Calculated properties

amorphous Al₂O₃ on an amorphous InGaZnO₄ substrate, Ga atom (bonded to 4 O at 1.80 to 1.94 Å; bonded to the added O; 5.4 Å into the amorphous InGaZnO4 from the interface) at interstitial O (charge 0; 5.3 Å into the amorphous InGaZnO4 from the interface) in a stack
functional: hybrid DFT (HSE06)
remark: one small model of the interface; includes a wider rearrangement of the stack
intrinsic-atomic-orbital (IAO) charge of Ga (ground state): 1.11 e

Al₂O₃-on-GaN heterostructure with (0001) substrate orientation, Ga atom (bonded to 3 N at 1.88 to 1.89 Å; 2.4 Å from the defect's centre; 1.2 Å into the GaN from the interface at the Ga face (0001) of GaN) at an O vacancy (charge +2; 1.1 Å into the amorphous Al2O3 from the interface at the Ga face (0001) of GaN) in a stack
functional: hybrid DFT (HSE06)
remark: one small model of the interface; the glass has partly ordered; includes a wider rearrangement of the stack
intrinsic-atomic-orbital (IAO) charge of Ga (ground state): 0.94 e

amorphous-Al₂O₃/β-Ga₂O₃(2̄01) stack, Ga atom (bonded to 4 O at 1.81 to 2.19 Å; 3.0 Å from the defect's centre; 4.3 Å into the β-Ga2O3 from the interface) at an O vacancy (charge +2; 3.1 Å into the β-Ga2O3 from the interface) in a stack
functional: hybrid DFT (HSE06)
remark: one small model of the interface; the glass has partly ordered
intrinsic-atomic-orbital (IAO) charge of Ga (ground state): 1.16 e

SiO₂-on-GaN heterostructure with (11̄00) substrate orientation, Ga atom (bonded to 2 N at 1.89 to 1.94 Å and 1 Ga at 2.46 Å; 2.8 Å from the defect's centre; 1.9 Å into the GaN from the interface) at an N vacancy with added 2 H (charge +3; 0.3 Å into the amorphous SiO2 from the interface) in a stack
functional: hybrid DFT (HSE06)
remark: one small model of the interface; atoms move off their sites; the passivant doesn't stay bonded at the defect; a lower structure may be missing
intrinsic-atomic-orbital (IAO) charge of Ga (ground state): 0.57 e